Simulation summary

| Formula | Space group | System | Theory | Remark | Surface energy [J/m2] | observed |
|---|---|---|---|---|---|---|
| HfTi2N3 | Immm | (010) surface, 8.7 Å film | DFT-PBE | - | 1.35 | - |
| (110)-oriented rock salt InP surface | - | slab thickness = 3.9 Å | DFT-PBE | - | 0.45 | InP (F-43m): surface energy = 0.86 J/m² (single crystal, (110) face, indentation bend fracture) |
| (001)-oriented MoTi surface | P2_1/m | slab thickness = 20.2 Å | EAM (force field) | - | 1.68 | - |
| (0001)-oriented InScO3 surface | R-3 | slab thickness = 4.8 Å | DFT (LDA) | doubtful: it includes the strain energy of another functional's geometry | 1.39 | - |
| Cs3BrI2 | Cmmm | (100) surface, 12.6 Å film | PBE+D3(BJ) | doubtful: it includes the strain energy of another functional's geometry | 0.20 | - |
| (100)-oriented BiCdS2Br surface | C2/m | slab thickness = 6.6 Å | DFT-PBE | - | 0.37 | - |
| (10-10)-oriented CuO surface | P6_3mc | slab thickness = 8.1 Å | MACE-MPA-0 (machine-learned potential) | - | 0.49 | - |
| (110)-oriented zinc blende CdTe surface | F-43m | slab thickness = 7.0 Å | DFT (LDA) | - | 0.36 | - |